crystal	symmetry	functional	bulk modulus B [GPa]
Sr4NbSnTi2O12	I4/mmm	MACE-MPA-0 (machine-learned potential)	160
Cd4Hg4Te7Se	P3m1	MACE-MPA-0 (machine-learned potential)	34
Ga2AlP2As	Imm2	PBEsol	80
CsRbSe3	Cmc21	MACE-MPA-0 (machine-learned potential)	11